Simulation summary

beta-Si3N4 (P63/m), interstitial Au, net spin 1 μB at charge -2 and 0 μB at charge -3 by HISS (remark: one charge is never the lowest (negative U); such values missed their lab check) -> PL FWHM (0 K, hole capture, initial charge -3) 0.64 eV
CuAu-I ordered GaInAs2 (P-4m2), Pt on the Ga site, μ_tot(q = 0) = 1 μB, μ_tot(q = -1) = 0 μB by DD-r2SCAN (remark: such values missed their lab check) -> PL FWHM (0 K, hole capture, initial charge -1) 0.10 eV
wurtzite GaN, vacant Ga site complexed with B on the Ga site, μ_tot(q = -1) = 2 μB, μ_tot(q = -2) = 1 μB by hybrid DFT (HSE06) (remark: such values missed their lab check) -> photoluminescence linewidth at 0 K for recombination of a conduction-band electron with the defect in charge state -1 0.40 eV, PL FWHM (0 K, hole capture, initial charge -2) 0.35 eV
low quartz (SiO2), interstitial H atom complexed with C on the O site, μ_tot(q = 0) = 1 μB, μ_tot(q = -1) = 0 μB by HISS (remark: such values missed their lab check) -> photoluminescence linewidth at 0 K for recombination of a conduction-band electron with the defect in charge state 0 0.68 eV, PL FWHM (0 K, hole capture, initial charge -1) 0.70 eV
m-HfO2, interstitial H atom complexed with C on the O site, 3-fold Hf-coordinated O site, mean distance 2.08 Å, total magnetic moment 1 μB for q = +2 and 0 μB for q = +1 by hybrid DFT (HSE06) (remark: it has rearranged away from the named sites; one charge is never the lowest (negative U); the host also self-traps holes; such values missed their lab check) -> PL FWHM (0 K, hole capture, initial charge +1) 0.54 eV
corundum (Al2O3), interstitial Rh atom, μ_tot(q = +2) = 1 μB, μ_tot(q = +1) = 2 μB by DD-r2SCAN (remark: such values missed their lab check) -> photoluminescence linewidth at 0 K for recombination of a conduction-band electron with the defect in charge state +2 0.91 eV, PL FWHM (0 K, hole capture, initial charge +1) 0.77 eV
InGaZnO4 (P2/m), Ag on Ga's site, with its cations ordered, net spin 1 μB at charge -1 and 0 μB at charge -2 by DFT (r2SCAN) (remark: one charge would lose its carrier to a band; such values missed their lab check) -> PL FWHM (0 K, hole capture, initial charge -2) 0.42 eV
Si-I, substitutional Sc, total spin moment of 0 μB in the +1 charge state and 1 μB in the 0 charge state, with a metastable structure in the 0 charge state by hybrid DFT (HSE06) (remark: it has rearranged away from the named sites; such values missed their lab check) -> photoluminescence linewidth at 0 K for recombination of a conduction-band electron with the defect in charge state +1 0.10 eV, PL FWHM (0 K, hole capture, initial charge 0) 0.11 eV